DFT results

CaLaCoFeO$_6$ (Pc) / r2SCAN+U / electric field gradient V$_{zz}$ at Fe: -0.21 ×10²¹ V/m² / η$_Q$(Fe): 0.62
Au3InGe (P21/m) / r2SCAN meta-GGA / electric field gradient V$_{zz}$ at In: -7.87 ×10²¹ V/m² / η$_Q$(In): 0.61 / absolute value of the nuclear quadrupole coupling constant of indium: 147 MHz / highest In NQR frequency: 23.7 MHz / electric field gradient V$_{zz}$ at Ge: 12.7 ×10²¹ V/m² / η$_Q$(Ge): 0.73
YIrIn4Ga (P4/mmm) / r2SCAN meta-GGA / electric field gradient V$_{zz}$ at Y: -0.74 ×10²¹ V/m² / η$_Q$(Y): 0.00 / electric field gradient V$_{zz}$ at In: 22.6 ×10²¹ V/m² / η$_Q$(In): 0.53 / absolute value of the nuclear quadrupole coupling constant of indium: 423 MHz / highest In NQR frequency: 68.8 MHz
CsAgCdCl$_4$ (P2$_1$/m) / r2SCAN+rVV10 / electric field gradient V$_{zz}$ at Cd: 7.12 ×10²¹ V/m² / η$_Q$(Cd): 0.80
YNi$_2$B (P6$_2$22) / r2SCAN meta-GGA / electric field gradient V$_{zz}$ at Y: 3.45 ×10²¹ V/m² / η$_Q$(Y): 0.41 / electric field gradient V$_{zz}$ at Ni: 1.71 ×10²¹ V/m² / η$_Q$(Ni): 0.61 / absolute value of the nuclear quadrupole coupling constant of nickel: 6.68 MHz / highest Ni NQR frequency: 3.54 MHz
Sc$_5$NiIn$_4$ (P4/mmm) / r2SCAN meta-GGA / electric field gradient V$_{zz}$ at Ni: 0.86 ×10²¹ V/m² / η$_Q$(Ni): 0.00 / absolute value of the nuclear quadrupole coupling constant of nickel: 3.35 MHz / highest Ni NQR frequency: 1.68 MHz
La$_3$MgNi$_8$ (R3m) / r2SCAN meta-GGA / electric field gradient V$_{zz}$ at Mg: -0.16 ×10²¹ V/m² / η$_Q$(Mg): 0.00 / absolute value of the nuclear quadrupole coupling constant of magnesium: 0.771 MHz / highest Mg NQR frequency: 0.231 MHz
YPt$_5$ (Cmmm) / r2SCAN meta-GGA / electric field gradient V$_{zz}$ at Y: 1.78 ×10²¹ V/m² / η$_Q$(Y): 0.05
ordered Hf$_{0.5}$Zr$_{0.5}$As$_{0.5}$P$_{0.5}$ (P6$_3$mc) / r2SCAN meta-GGA / electric field gradient V$_{zz}$ at P: 0.75 ×10²¹ V/m² / η$_Q$(P): 0.00
BaTb$_2$PdO$_5$ (P4/mbm) / r2SCAN meta-GGA / electric field gradient V$_{zz}$ at Ba: -8.09 ×10²¹ V/m² / η$_Q$(Ba): 0.00 / absolute value of the nuclear quadrupole coupling constant of barium: 46.2 MHz / highest Ba NQR frequency: 23.1 MHz
KTlBr$_2$ (P4/mmm) / r2SCAN+rVV10 / electric field gradient V$_{zz}$ at K: 0.024 ×10²¹ V/m² / η$_Q$(K): 0.00 / absolute value of the nuclear quadrupole coupling constant of potassium: 0.035 MHz / highest K NQR frequency: 0.017 MHz / electric field gradient V$_{zz}$ at Tl: -0.53 ×10²¹ V/m² / η$_Q$(Tl): 0.00
Sc$_2$ZrFe$_4$Ge$_4$ (Immm) / r2SCAN meta-GGA / electric field gradient V$_{zz}$ at Sc: -1.21 ×10²¹ V/m² / η$_Q$(Sc): 0.50 / absolute value of the nuclear quadrupole coupling constant of scandium: 6.42 MHz / highest Sc NQR frequency: 1.34 MHz / electric field gradient V$_{zz}$ at Zr: -2.09 ×10²¹ V/m² / η$_Q$(Zr): 0.92
LaPdSb$_3$ (Pbcm) / r2SCAN+rVV10 / electric field gradient V$_{zz}$ at Pd: 0.81 ×10²¹ V/m² / η$_Q$(Pd): 0.25 / absolute value of the nuclear quadrupole coupling constant of palladium: 12.9 MHz / highest Pd NQR frequency: 3.81 MHz
Ba$_2$Mg$_{12}$Ga$_7$ (P$\bar{3}$) / r2SCAN meta-GGA / electric field gradient V$_{zz}$ at Ba: -4.10 ×10²¹ V/m² / η$_Q$(Ba): 0.00 / absolute value of the nuclear quadrupole coupling constant of barium: 23.4 MHz / highest Ba NQR frequency: 11.7 MHz
Pd$_5$Sn$_2$ (Cccm) / r2SCAN meta-GGA / electric field gradient V$_{zz}$ at Sn: -9.16 ×10²¹ V/m² / η$_Q$(Sn): 0.38
NaSr$_3$SbO$_6$ (R$\bar{3}$c) / r2SCAN meta-GGA / electric field gradient V$_{zz}$ at O: 7.44 ×10²¹ V/m² / η$_Q$(O): 0.14 / absolute value of the nuclear quadrupole coupling constant of oxygen: 4.60 MHz / highest O NQR frequency: 1.38 MHz